Computed values

Q: What does DFT-HSE06 give for O6Pr3Tb (space group R-3) (remark: 4f levels left out)?
A: The computed minimum direct band gap is 5.37 eV.

Task: estimate the DFT-r2SCAN result for a (010) slab of NaYSiO4 (sodium yttrium orthosilicate) (space group Pnma).
Answer: specific surface energy 1.01 J/m2

Q: What does r2SCAN+U give for InLaMnO5 (space group Pbam)?
A: The formation energy is -2.55 eV/atom.

Task: estimate the DFT-r2SCAN result for Ca3O12Ti5 (space group Ia-3d).
Answer: D_calc 3.70 g/cm^3, ΔE vs. competing phases 22 meV atom⁻¹ and cohesion energy 6.54 eV/atom

Task: estimate the DFT-r2SCAN result for CaRhAl4Si2 (space group P4/mmm).
Answer: D_calc 3.59 g/cm^3, ΔE vs. competing phases -14 meV atom⁻¹, cohesion energy 4.48 eV/atom and density of states at the Fermi energy 0.16 per eV per atom

Task: estimate the DFT-r2SCAN result for Ge2LaRh (space group Cmcm).
Answer: electron-phonon resistivity at 300 K 30.9 μΩ-cm

Q: What does DFT-r2SCAN give for N3Sc3Zr (space group C2/m)?
A: The net magnetization is 0.00 μ_B/atom.

Q: What does DFT-r2SCAN give for Ag2CdS4Si (space group Pc)?
A: The D_calc is 4.51 g/cm^3, the ΔE vs. competing phases is -16 meV atom⁻¹ and the cohesion energy is 3.48 eV/atom.

Q: What does DFT-r2SCAN give for CuZn2GaTe4 (space group I-42m)?
A: The cell volume per atom is 27.9 Å^3/atom.

Q: What does DFT-r2SCAN give for a (210) slab of S3Sr2Zn (space group Pnma)?
A: The specific surface energy is 0.52 J/m2.

Task: estimate the DFT-r2SCAN result for CoCuSn2Zr2 (space group P3m1).
Answer: D_calc 8.04 g/cm^3, ΔE vs. competing phases -17 meV atom⁻¹, cohesion energy 4.89 eV/atom and density of states at the Fermi energy 0.08 per eV per atom

Task: estimate the Boltzmann equation in PET-MAD, on a structure that the potential relaxed and DFT didn't result for GeMgO6Te (space group P312) (temperature: 300).
Answer: wave-like tunneling fraction of κL at room temperature from the Boltzmann transport equation with a machine learning potential 2.10 %, τ_4ph⁻¹/τ_tot⁻¹ for heat-carrying phonons at room temperature (machine-learned potential, Boltzmann equation) 3.5 %, MLIP-BTE mean free path Λ50 at 50% thermal conductivity accumulation at room temperature 48.0 nm, aa component of the lattice thermal conductivity tensor at room temperature (phonon Boltzmann equation, ML interatomic potential) 15.23 W m⁻¹ K⁻¹, lattice thermal conductivity κb at room temperature from BTE calculations with an ML potential 15.23 W m⁻¹ K⁻¹ and lattice thermal conductivity along [001] at room temperature obtained by solving the BTE with MLIP force constants 6.70 W m⁻¹ K⁻¹

Task: estimate the DFT-r2SCAN result for a (010) slab of AgIn2Y (space group Cmcm).
Answer: specific surface energy 0.75 J/m2

Q: What does r2SCAN+rVV10 give for the (22-3) surface of BeSiAsP (space group Cc)?
A: The specific surface energy is 1.30 J/m2.

Q: What does DFT-HSE06 give for O9Sn4Sr (space group P321)?
A: The formation energy is -1.73 eV/atom.

Q: What does DFT-r2SCAN give for the (130) surface of Hf5Rh2In4 (space group Pbam)?
A: The vacuum work function is 4.14 eV.